Calculated properties

Crystal & Space group & System & Theory & Remark & Result & measured \\
\hline
GaLiPt & P$\bar{3}$m1 & spin-orbit: if heavy & the Boltzmann equation for a metal (on r2SCAN's electron-phonon coupling, with PBEsol's spin-orbit correction) & - & phonon-limited electrical resistivity at 300 K (r2SCAN, including any spin-orbit correction) 12.44 μΩ-cm; phonon-limited resistivity at 300 K along the most conductive direction (r2SCAN, with any spin-orbit correction) 12.30 μΩ-cm; r2SCAN electrical resistivity anisotropy ratio (max/min, including any SOC correction) 1.03; electron MFP at 300 K (r²SCAN, incl. SOC correction if any) 8.9 nm; τ$_{Drude}$ (300 K, r2SCAN, SOC-corrected where applicable) 9.2 fs; r2SCAN resistivity of a square wire of width 8 nm at 300 K, including any spin-orbit correction 22.6 μΩ-cm & - \\
Li$_2$S$_3$Sn & C2/m & - & r2SCAN+rVV10 & - & bulk modulus B$_0$ 48 GPa & - \\
Al$_2$GaP$_3$ & Amm2 & - & r2SCAN & - & ρ 2.84 g/cm3; ΔE vs. competing phases 121 meV per atom; cohesive energy per atom 3.91 eV atom⁻¹ & - \\
GaAlTeO6 & Cmmm & temperature: 300 & Boltzmann equation in PET-MAD, on a structure that the potential relaxed and DFT didn't & - & average phonon thermal conductivity at 300 K from Boltzmann transport with an ML potential 23.37 W/(m K); MLIP-BTE lattice thermal conductivity κ$_L$ in the best-conducting direction at 300 K 26.00 W/(m K); LTC in the most thermally resistive direction at 300 K from the phonon Boltzmann equation with MLIP force constants 21.24 W/(m K); max/min LTC anisotropy at 300 K (MLIP-BTE) 1.22; average isotopically pure lattice thermal conductivity at 300 K (BTE, machine-learning potential) 23.85 W/(m K); average phonon broadening relative to mode frequency at 300 K from the BTE with a machine-learning force field 0.90 % & - \\
Br$_3$Sc & R$\bar{3}$ & - & r2SCAN+rVV10 & - & shear modulus 10 GPa; E 25 GPa & - \\
AgGaS$_2$ & Pmc2$_1$ & - & r2SCAN & - & bulk modulus B$_0$ 67 GPa & AgGaS2 (chalcopyrite, I-42d): bulk modulus 67 GPa \\
C$_6$Ca$_2$Li$_5$Mg$_5$P$_6$ & P3m1 & - & r2SCAN & - & average volume per atom 16.6 A^3/atom & - \\
F$_6$MgMnNa$_2$ & P2$_1$/c & - & r2SCAN+U & - & shear modulus 36 GPa; E 93 GPa & - \\
AsFe$_6$Ga$_2$GeTe$_6$ & P3m1 & - & r2SCAN & - & ρ 6.23 g/cm3; ΔE vs. competing phases 53 meV per atom; cohesive energy per atom 3.53 eV atom⁻¹; DOS at E$_F$ 0.34 per eV per atom & - \\
In$_2$PtRu & Fm$\bar{3}$m & - & r2SCAN+rVV10 & - & ρ 12.99 g/cm3; ΔE vs. competing phases 179 meV per atom; cohesive energy per atom 4.79 eV atom⁻¹; DOS at E$_F$ 0.33 per eV per atom & - \\
LaN$_2$O$_4$SrTaTi & P2$_1$ & - & HSE06 & without LO-TO splitting & highest Γ-point phonon frequency 925 1/cm & - \\
FeGa$_4$Rh$_3$ & Im$\bar{3}$m & - & PBEsol & - & shear modulus 90 GPa; E 235 GPa & - \\
Ag$_3$LiSe$_6$Ti$_2$ & P31m & - & G0W0@r2SCAN & - & G0W0 quasiparticle lifetime of electrons 15 eV above the conduction band minimum 0.46 fs & - \\
RbZr2N3 & P-3m1 & temperature: 300, bands: hse06, carriers: electrons, doping: 19 & AMSET without the carriers' screening of phonons (r2SCAN's bands fitted to HSE06's, with spin-orbit coupling) & - & n-type Seebeck coefficient S (10¹⁹ cm⁻³, 300 K, AMSET) -279 uV/K; maximum n-type power factor at 300 K (AMSET) 9.6 μW/(cm K²); (S²σ)_max along the best-performing axis (n-type, T = 300 K, AMSET) 10.1 μW/(cm K²); AMSET n-type PF_best/PF_worst at 300 K and the optimal doping for the best axis 1.1; maximum figure of merit zT under electron doping at 300 K using an assumed lattice thermal conductivity 0.27 & - \\
ordered Hf$_{0.5}$Ti$_{0.5}$N & I4$_1$/amd & (001) face & PBEsol & - & vacuum work function 2.56 eV & - \\
GaS & Pnnm & carriers: holes, per-atom: 0.1 & r2SCAN & - & r2SCAN superconducting transition temperature at a doping of 0.1 holes per atom 1.0 K; T$_c$ (anisotropic, r2SCAN, 0.1 holes/atom) 1.3 K; r2SCAN electron-phonon coupling constant λ at a doping of 0.1 holes per atom 0.43; r2SCAN ω$_{ln}$ for hole doping of 0.1 per atom 16.1 meV & - \\
MgMnPd & P4/mmm & - & r2SCAN & - & shear modulus 36 GPa; E 94 GPa & - \\
Y3MgC & Pm-3m & - & r2SCAN & - & computed band gap 0.00 eV & - \\
As$_{48}$Pd$_7$Ru$_9$ & R$\bar{3}$ & - & r2SCAN, at 300 K with vibrations & - & vibrationally corrected r²SCAN volume at 300 K 19.63 A^3/atom & - \\
Al$_2$AsBaIr$_2$O$_6$SbSr$_3$ & P4mm & - & r2SCAN & - & net magnetization 0.00 μB/atom & - \\
Cu$_2$O$_9$Sr$_6$ & P4/mnc & - & r2SCAN+U & - & shear modulus 40 GPa; E 104 GPa & - \\
CsI$_2$LuO$_{12}$Pr$_2$ & R$\bar{3}$ & - & r2SCAN0 & - & high-frequency dielectric constant 2.81; lowest optical phonon frequency ω$_{opt}$(Γ) 36 1/cm; highest Γ-point phonon frequency including LO–TO splitting 832 1/cm & - \\
As$_3$B$_4$Si & P$\bar{4}$3m & - & r2SCAN & - & shear modulus 100 GPa; E 243 GPa & - \\
HgCd3Sb3As2P3 & P1 & - & r2SCAN's bands fitted to HSE06's (with spin-orbit coupling) & - & E$_{CBM}$ − E$_{VBM}$ of the bands used (HSE06+SOC) 0.55 eV & - \\
BiC$_2$NaO$_6$ & Pmc2$_1$ & - & rev-vdW-DF2 & - & formation enthalpy -1.58 eV atom⁻¹ & - \\
B$_{15}$BeCrDy$_4$Mn$_3$ & Pm & double counting: fixed, bands: r2scan, kelvin: 600 & r2SCAN+DMFT at 600 K with a fixed double counting, paramagnetic, with an assumed rate for phonons & - & ρ$_{DMFT}$(600 K) 299 μΩ-cm & - \\
Au$_3$TaTe$_4$ & P$\bar{4}$3m & temperature: 300 & derived from AMSET without the carriers' screening of phonons (r2SCAN's bands fitted to HSE06's, with spin-orbit coupling), and from the phonons' Boltzmann equation (r2SCAN+rVV10) & - & figure of merit zT at 300 K and optimal hole doping, with κ$_l$ from first principles 0.22 & - \\
ZnGeAs2 & Pna21 & - & HSE06 & - & formation enthalpy -0.21 eV atom⁻¹ & ZnGeAs2 (I-42d): formation enthalpy -73.2 kJ/mol \\
C$_2$HfN$_4$ & P2$_1$/c & - & r2SCAN+rVV10 & - & ρ 5.38 g/cm3; ΔE vs. competing phases 97 meV per atom; cohesive energy per atom 6.49 eV atom⁻¹ & - \\
Al$_3$Ge$_3$INa$_4$O$_{12}$ & P$\bar{4}$3n & - & r2SCAN, static, by perturbation theory & - & static Kurtz–Perry effective NLO coefficient d$_{KP}$ 0.64 pm/V; largest static nonlinear optical coefficient d for parallel polarisations 0.88 pm/V & - \\
BeMg$_2$P$_2$ & P3m1 & - & r2SCAN with independent particles and G0W0's gap, at long wavelengths & - & long-wavelength birefringence in the independent-particle approximation 0.195; independent-particle refractive index in the long-wavelength limit 2.77 & - \\
BiInSi$_2$Te$_6$ & R3 & temperature: 900, bands: hse06, carriers: electrons, doping: 19 & strained cells' levels (r2SCAN, without spin-orbit coupling) & - & electron deformation potential 0.9 eV & - \\